Simulation summary

PBE+D3(BJ) gives Cl substituting for S in 1T-HfS2 (P-3m1) (under -3% of biaxial strain in the (0001) plane, 1 in 18) a ΔE_sub of -0.3 eV.
rev-vdW-DF2 predicts that In incorporated on the Cd sublattice (In_Cd) (next to 3 S and 1 Te) in trigonal Cd2STe (P3m1, trigonal) (+3% biaxial strain in the (0001) plane (indexed on the ordered cell), 1 in 18) has a ΔE_sub of 0.4 eV.
GGA-PBEsol gives Si incorporated on the Al sublattice (Si_Al) in rhombohedral aluminium trifluoride (1 of 8 replaced) a ΔE_sub of 5.7 eV.
PBE+D3(BJ) predicts that Y incorporated on the Ta sublattice (Y_Ta) in hexagonal MoTaS4 (P-6m2, hexagonal) (1 of 4 replaced) has a ΔE_sub of 0.7 eV.